cyclo[C(CH2CH3)(O)CHCHCHCH] adsorbed on Ru(0001) by rev-vdW-DF2 -> shortest bond from adsorbate O to surface Ru 2.09 Å, shortest bond from adsorbate C to surface Ru 2.15 Å, longest C-C bond length within the adsorbate 1.54 Å, C-O bond length within the adsorbate 1.48 Å